monoclinic Sn₂GeSi [Pm], [001] axis strained uniaxially by -3% by GGA-PBE -> energy relative to the unstrained cell 8.588 meV/atom, uniaxial stress, positive in tension -3.083 GPa
hexagonal Hf₃Co₃GeSi₂ [P6̄], +4.5% [112̄0]/[0001] shear strain by MACE-MPA-0 (machine-learned potential) -> energy relative to the unstrained cell 12.70 meV/atom, shear stress 6.088 GPa
trigonal tin silicide SnSi₅ [P3m1], -1% (0001) biaxial strain by GFN1-xTB (tight binding) -> energy relative to the unstrained cell 2.337 meV/atom, mean in-plane stress, positive in tension -1.567 GPa
thortveitite-type Mg₂As₂O₇, +2% equibiaxial strain in (001), other strain components zero by GGA-PBE -> energy relative to the unstrained cell 5.864 meV/atom, mean in-plane stress, positive in tension 3.984 GPa
titanium tin selenide TiSn₂Se₆, atomically thin sheet, uniaxial strain εxx = +3%, x ∥ shortest lattice vector by GGA-PBE -> energy relative to the unstrained cell 1.840 meV/atom, uniaxial stress, positive in tension 0.862 N/m
monoclinic InGaPAs [Pm], +1.5% (100) biaxial strain by GGA-PBEsol -> energy relative to the unstrained cell 4.609 meV/atom, mean in-plane stress, positive in tension 2.066 GPa
orthorhombic potassium tantalum niobium oxide K₂TaNbO₆ [Amm2], -0.75% (001) biaxial strain by GGA-PBEsol -> energy relative to the unstrained cell 2.030 meV/atom, mean in-plane stress, positive in tension -3.167 GPa
InAl5Sb6 [C222], +2.4% uniaxial strain along [100] by GGA-PBEsol -> energy relative to the unstrained cell 2.760 meV/atom, uniaxial stress, positive in tension 1.266 GPa